monoclinic (P21/c) Hf0.25Zr0.75O2 with uncompensated vacancies on 3.12% of the O sites, stress-free, one quasi-random Zr24Hf8O62 cell / HSE06 on r²SCAN+rVV10 geometries (remark: not checked against measurements) / highest filled level relative to the polar Pca21 phase's (aligned at the anions): 0.54 eV / lowest empty level relative to the polar Pca21 phase's (aligned at the anions): -0.08 eV